Simulation summary

gaseous MoSF4, name: tetrafluorosulfidomolybdenum by G0W0@ωB97X-D3(BJ)//ωB97X-D3(BJ) (remark: not checked against measurements) → IE of occupied level 13, numbered from the top with degenerate levels merged 36.9 eV
gaseous CoCp(C2H4)2, name: (cyclopentadienyl)bis(ethylene)cobalt by G0W0@ωB97X-D3(BJ)//ωB97X-D3(BJ) (remark: not checked against measurements) → IE of occupied level 13, numbered from the top with degenerate levels merged 13.9 eV, IE of occupied level 14, numbered from the top with degenerate levels merged 14.1 eV, IE of occupied level 15, numbered from the top with degenerate levels merged 14.3 eV, IE of occupied level 16, numbered from the top with degenerate levels merged 15.0 eV, IE of occupied level 17, numbered from the top with degenerate levels merged 16.0 eV, IE of occupied level 18, numbered from the top with degenerate levels merged 17.6 eV
gaseous La(OH)(OEt)2, name: diethoxo(hydroxo)lanthanum by G0W0@ωB97X-D3(BJ)//ωB97X-D3(BJ) (remark: not checked against measurements) → IE of occupied level 13, numbered from the top with degenerate levels merged 24.7 eV, IE of occupied level 14, numbered from the top with degenerate levels merged 25.1 eV, IE of occupied level 15, numbered from the top with degenerate levels merged 25.3 eV, IE of occupied level 16, numbered from the top with degenerate levels merged 29.2 eV, IE of occupied level 17, numbered from the top with degenerate levels merged 29.6 eV
gaseous PH2(NHtBu), name: (tert-butylamino)phosphine by G0W0@ωB97X-D3(BJ)//ωB97X-D3(BJ) (remark: not checked against measurements) → IE of occupied level 13, numbered from the top with degenerate levels merged 20.2 eV, IE of occupied level 14, numbered from the top with degenerate levels merged 22.5 eV, IE of occupied level 15, numbered from the top with degenerate levels merged 24.7 eV, IE of occupied level 16, numbered from the top with degenerate levels merged 28.0 eV